O-enriched TiN(001)/monoclinic HfO$_2$(010)/TiN(001) heterostructure (O excess of 3.7 nm⁻²), O atom (bonded to 4 Hf at 2.12 to 2.33 Å; 2.5 Å from the defect's centre; 4.3 Å into the monoclinic HfO2(010) from the electrode's outer plane) at an O vacancy (2.0 Å into the monoclinic HfO2(010) from the electrode's outer plane) in a stack by LAK ΔSCF on r2SCAN geometries (remark: atoms' shifts narrowly missed their lab check; one small model of the interface; a lower structure may be missing) -> ΔE$_B$(O 1s) relative to the same atom in the defect-free system 0.06 eV
the reaction SiCl2CH3* → CH3* + SiCl2* on Si-terminated tetragonal MoSi2(112) by optB88-vdW//rev-vdW-DF2 (remark: the same calculation in rev-vdW-DF2 missed its lab check; only an estimate, as no saddle converged) -> activation energy (E$_a$) relative to the adsorbed reactant state 1.14 eV
gaseous SiBr3I⁺, doublet, cation of: tribromoiodosilane by ωB97X-D3(BJ) -> highest Hirshfeld atomic spin density on any Br atom 0.30, Hirshfeld ρ$_s$(I) 0.70
Zn at the Σ3 (112)[1-10] symmetric tilt grain boundary in fcc Cu, substituting for Cu, 1.6 solute atoms per nm² by PBEsol + Landauer transport (remark: the same calculation in r2SCAN missed its lab check on pure metals' clean boundaries; may not be converged) -> ΔRA relative to the clean boundary 0.005 fΩ m², RA 0.109 fΩ m², electron reflection coefficient R (mean) 11.0 %, Landauer conductance divided by cross-sectional area 1.004 ×10¹⁵ S/m²
pristine Mo(110), reaction MoO2Cl2 → MoO2Cl* + Cl* at a full inhibitor layer of phenol (bound by phenol → C6H5O* + ½ H2; 2.6 per nm²), cell footprint 1.54 nm², gas pressure set to 10 Pa by transition-state theory on optB88-vdW//r2SCAN+rVV10 (remark: not checked against measurements; from a constrained structure, not a true saddle; the product can fall back, so it assumes a further step that takes 1 s; with estimated vibrations) -> base-10 logarithm of the per-site net rate in s⁻¹ at 250 °C, assuming no competing reactions -13.2, base-10 logarithm of the per-site net rate in s⁻¹ at 400 °C, assuming no competing reactions -13.5, base-10 logarithm of the per-site net rate in s⁻¹ at 550 °C, assuming no competing reactions -13.6
a free-standing (110) film of 4 cation layers cut from rutile (P42/mnm) GeO2, 2×1 cell, with 2 × (O replaced by NH) on each face per 36 Å² cell by PBEsol on r2SCAN+rVV10 geometries (remark: not checked against measurements; sensitive to the arrangement of H) -> absolute value of the vacuum-level discontinuity across the film 0.01 eV
amorphous In_5Sn_1O_x by HSE (remark: a learned potential made the glass; not checked against measurements; this method's gaps are too narrow, to judge by measurements on In-Ga-Zn oxides; larger cells give narrower gaps) -> theoretical energy gap including band-tail states 1.90 eV
CHC adsorbed on Si-terminated HfSi(210) (axes b < c < a) by r2SCAN+rVV10//rev-vdW-DF2 (remark: the same calculation in rev-vdW-DF2 missed its lab check) -> ΔE$_f$ [CH$_4$(g)/H$_2$(g) reference] 3.16 eV
an isolated pair of neutral Ar and Cr atoms, lowest electronic state found, positive if the Cr end is positive by scalar-relativistic r2SCAN -> μ at 1.8 Å separation -3.75 D, μ at 2 Å separation -3.43 D, μ at 2.2 Å separation -2.97 D, μ at 2.4 Å separation -2.44 D, μ at 2.6 Å separation -1.92 D, μ at 2.8 Å separation -1.46 D
gaseous RuO2(OH)2, name: dihydroxodioxoruthenium by CCSD(T)//ωB97X-D3(BJ) (remark: not checked against measurements; a large triples correction) -> vertical detachment energy of the anion 2.44 eV
reaction Ru(EtCp)(dmpd)* → Ru(CH3C(CH)CHC(CH2)CH3)(EtCp)* + H* on Ru(0001) precovered with 7.5 NH per nm², 1.59 nm² cell, dmpd: 2,4-dimethylpentadienyl by rev-vdW-DF2 (remark: this method missed its lab check on clean surfaces' barriers; any barrier to entering the layer is left out) -> E$_{TS}$ − E(gas-phase reactant) -0.19 eV
clean (100)-oriented TiN surface, C atom (bonded to 3 H and C) of intact adsorbed EtSH, θ = 0.86 nm⁻² by r2SCAN ΔSCF on r2SCAN+rVV10 geometries (remark: not checked against measurements; the hole is probably overscreened in this small cell) -> core-level C 1s binding-energy shift (relative to C bonded to 3 H and C in gaseous EtSH, after adding the adsorbate-free surface's work function) -1.66 eV, final-state (screening) part of the C 1s shift (relative to C bonded to 3 H and C in gaseous EtSH, after adding the adsorbate-free surface's work function) -2.24 eV
gaseous RhCp(chd), name: (1,3-cyclohexadiene)(cyclopentadienyl)rhodium by binary-encounter-Bethe (BEB) theory on Hartree-Fock orbitals with an ωB97M-V threshold (remark: not checked against measurements; Hartree-Fock's electronic state may differ from DFT's) -> ionization rate constant K$_{iz}$ for Maxwellian electrons at T$_e$ = 2 eV 1.4e-15 m³/s, ionization rate constant K$_{iz}$ for Maxwellian electrons at T$_e$ = 3 eV 8.5e-15 m³/s, ionization rate constant K$_{iz}$ for Maxwellian electrons at T$_e$ = 5 eV 4.6e-14 m³/s, ionization rate constant K$_{iz}$ for Maxwellian electrons at T$_e$ = 10 eV 2.2e-13 m³/s
gaseous MgCl(NMe2), name: chloro(dimethylamido)magnesium by binary-encounter-Bethe (BEB) theory on Hartree-Fock orbitals with an ωB97M-V threshold (remark: not checked against measurements) -> total electron ionization cross section at 50 eV 13.3 Å², total electron ionization cross section at 70 eV 13.9 Å², total electron ionization cross section at 100 eV 13.3 Å², total electron ionization cross section at 200 eV 10.3 Å², total electron ionization cross section at 500 eV 5.92 Å², total electron ionization cross section at 1000 eV 3.56 Å²
the gas-phase dissociative electron attachment e⁻ + As(OMe)3 → As(OMe)2 + OCH3⁻ by CCSD(T)//ωB97X-D3(BJ) (remark: not checked against measurements) -> thermodynamic threshold energy at 0 K 1.89 eV
the gas-phase silylation B(CH3)3 + Si2H6 → CH3B(CH3)SiH3 + SiH3CH3 by CCSD(T)//ωB97X-D3(BJ) (remark: not checked against measurements) -> ΔH‡(298 K) relative to separated reactants on the singlet surface 164.7 kJ mol⁻¹
amorphous SiO2 with 4.1 OH per nm², reaction O-H* + SiMe3Cl → O-SiMe3* + HCl (SiMe3Cl = chlorotrimethylsilane), 1.45 nm² cell, gas at 10 Pa by transition-state theory on optB88-vdW//r2SCAN+rVV10 (remark: not checked against measurements; one patch of a glass that a learned potential made; the slab has a lower form) -> Arrhenius desorption energy E$_{des}$ of the gaseous product, T = 250 °C 0.30 eV, log10(k$_{des}$/s⁻¹) of the gaseous product at 250 °C 12.5
(01$\bar{1}$2)-oriented Cr$_2$O$_3$ with a clean surface, reaction Cr(hfac)* + Hhfac(g) → Cr(hfac)2* + H* (on O) at a top Cr atom (originally bonded to 5 O), in-plane supercell area: 1.32 nm2 by HSE06-D3(BJ)//r2SCAN+rVV10 (remark: not checked against measurements; a state may be metastable; crowded by its periodic images) -> energy of reaction for ligand uptake -1.89 eV
gaseous GaMe2(OEt), name: ethoxodimethylgallium by binary-encounter-Bethe (BEB) theory on Hartree-Fock orbitals with an ωB97M-V threshold (remark: not checked against measurements) -> total electron ionization cross section at 70 eV 15.5 Å², total electron ionization cross section at 100 eV 15.3 Å², total electron ionization cross section at 200 eV 12.5 Å², total electron ionization cross section at 500 eV 7.60 Å², total electron ionization cross section at 1000 eV 4.71 Å²
first intermediate in the aqueous cleavage of the Si-N bond of Si(NHSiH3)(NH2)2-NHSiH3 (a cluster model of silicon nitride) by F⁻, 3 further explicit waters, etchant at 1 mol/L, associative path; at this point: adduct by B3LYP-D4/C-PCM -> d(Si–N) for the bond to the leaving group 1.755 Å, interatomic distance between Si and F in the new bond 1.829 Å, angle between the newly formed bond and the leaving-group bond 86 °
diffusion of the interstitial N along the Σ3 (111)[1-10] symmetric tilt grain boundary in CsCl-type RhAl by GGA-PBEsol (remark: not checked against measurements) -> ΔE$_m$ ([1$\bar{1}$0]) 0.51 eV, ΔE$_m$ ([11$\bar{2}$]) 0.51 eV, migration barrier along the easiest direction, referenced to bulk 0.39 eV, migration barrier in the easiest direction minus the bulk's, plus the segregation energy -0.88 eV
gaseous Si(NMe2)2, name: bis(dimethylamido)silicon by ωB97M-V without VV10//ωB97X-D3(BJ) (remark: not checked against measurements) -> mean electronic polarisability at zero frequency 15.3 Å³
Si(111), with one H on each top Si atom, etch step (*Si)SiH2(OH) + HCl(g) → *SiH + SiH2Cl(OH)(g) (HCl breaking the last Si-Si back bond), 1.15 nm² cell by r2SCAN+rVV10 -> ZPE correction to E$_a$ (adsorbed state → TS) -0.05 eV, ZPE(TS) − ZPE(separated reactants) 0.00 eV, ZPE correction to the reactant adsorption energy 0.05 eV, zero-point energy correction to the reaction energy from separated reactants to separated products 0.05 eV
amorphous silicon oxycarbide with 9% C and no H (modelled as Si42C10O64), reaction Si-O + HF → Si-F + H-O of one molecule with one Si-O bond, lowest found in a search over such bonds by PBE0-D3(BJ) on r2SCAN+rVV10 geometries (remark: the same calculation in r2SCAN+rVV10 missed its lab check on reaction energies; the glass is a bond-switching model) -> reaction energy relative to the gas-phase molecule and the pristine glass (negative = exothermic) -1.91 eV